DFT results

| Compound | System | Functional | Remark | Result |
|---|---|---|---|---|
| transition state in the aqueous cleavage of the Ge-Te bond of GeH2(OH)-TeGeH3 (a cluster model of GeTe) by HCl | 3 further explicit waters, etchant at 1 mol/L, its parts already together, direct path with no adduct; at this point: Ge-Cl forms and Ge-Te breaks | ωB97M-V/SMD//B3LYP-D4 | - | WBI(Ge–Te_leaving) 0.43; intrinsic atomic orbital (IAO) charge on the Ge center 0.87 e; intrinsic atomic orbital (IAO) charge of the departing tellurium -0.57 e; Wiberg index for the partially formed Ge-Cl bond 0.60 |
| transition state in the aqueous cleavage of the Ge-Te bond of GeH2(OH)-TeGeH3 (a cluster model of GeTe) by HBr | 3 further explicit waters, etchant at 1 mol/L, its parts already together, direct path with no adduct; at this point: Ge-Br forms and Ge-Te breaks | ωB97M-V/SMD//B3LYP-D4 | the vibrations don't confirm a saddle | WBI(Ge–Te_leaving) 0.26; intrinsic atomic orbital (IAO) charge on the Ge center 0.87 e; intrinsic atomic orbital (IAO) charge of the departing tellurium -0.68 e; Wiberg index for the partially formed Ge-Br bond 0.75 |